Simulation summary

formula & space group & functional & remark & result \\
\hline
tetragonal Be$_{5}$Te$_{3}$Se$_{2}$ & I-4m2, tetragonal & r2SCAN + spin-orbit coupling & - & σ$_{a}$/τ (undoped, 900 K) 1.5e-05 ×10¹⁸ per Ω m s; conductivity-to-relaxation-time ratio (undoped, c direction, 900 K) 5e-06 ×10¹⁸ per Ω m s \\
film of Bi$_{2}$Ru$_{2}$O$_{7}$(100) on WSi$_{2}$(001) & - & r2SCAN+rVV10 & the work of separation and contact potential missed their lab checks & work of separation 2.14 J m-2; work function of Bi$_{2}$Ru$_{2}$O$_{7}$ minus that of WSi$_{2}$ 0.38 eV \\
monoclinic Cu$_{2}$ZnSiTeSe$_{3}$ & Cm, monoclinic & r2SCAN & - & hole-polaron mass m$_{pol}$ 0.46 m_e \\
Mg2MnNbN4 & P2/m & r2SCAN + spin-orbit coupling & - & magnetic anisotropy energy density 0.043 MJ/m³; magnetocrystalline energy 0.022 meV per magnetic atom; anisotropy field 0.20 T; magnetic hardness parameter √(K/(μ₀M_s²)) 0.44; upper limit of the energy product 54 kJ/m³ \\